First-principles data

Rh2Sb3 (P63/mmc) by DFT (PBE) → ρ_calc 8.81 g/cm3, E_compound − E_competing phases 139 meV/atom, atomization energy per atom 4.22 eV per atom, N(EF) 0.48 per eV per atom
Ni6Ge2As (P-62m) by r2SCAN meta-GGA → E_form -0.25 eV per atom
CaCeS2 (R-3m) by DFT (PBE) → magnetic moment per atom 0.00 μ_B/atom
Mn2Fe3Co4B2 (Cmmm) by DFT (PBE) → E_form -0.18 eV per atom
Li3ScO3 (Pm-3m) by r2SCAN meta-GGA → E_form -2.62 eV per atom
Rb2YBiS4 (R-3m) by r²SCAN+rVV10 → E_form -1.56 eV per atom
PbThO3 (P21/m) by r2SCAN meta-GGA → volume per atom 17.5 Å³ per atom
ZnAl2SiSb4 (I-42m) by HSE06+D3 → magnetic moment per atom 0.00 μ_B/atom
MgGa4 (Cmmm) by DFT (PBE) → volume per atom 18.9 Å³ per atom
KOs2O5(OH) (Cc) by r²SCAN+rVV10 → E_form -1.28 eV per atom
BaFe2Se2S2 (Cm) by r2SCAN meta-GGA → calculated minimum direct energy gap 1.41 eV
Pb2O(OH)I (C2/m) by r²SCAN+rVV10 → volume per atom 24.9 Å³ per atom
FrBaCl3 (I4/mcm) by DD-r²SCANH with spin-orbit coupling → calculated bandgap 8.09 eV
YFe8Si4 (I4/mmm) by r2SCAN meta-GGA → maximum local moment m_max 2.68 μB, Js 1.33 T, unsigned degree of spin polarisation at EF 45 %, energy gain of the FM state over the most stable alternative spin configuration 6 meV per magnetic atom
Ni6U2O11 (P4/mmm) by r²SCAN+U → volume per atom 12.3 Å³ per atom
RaSrHf2O6 (P4/mmm) by r2SCAN meta-GGA → ρ_calc 8.79 g/cm3, E_compound − E_competing phases 21 meV/atom, atomization energy per atom 6.89 eV per atom